Calculated properties

## gaseous GaMe3(thf), name: trimethyl(tetrahydrofuran)gallium
ωB97X-D3(BJ) results
Hirshfeld charge on the Ga atom: 0.40 e
Hirshfeld charge on each methyl ligand: -0.22 e
Hirshfeld charge on the tetrahydrofuran ligand: 0.25 e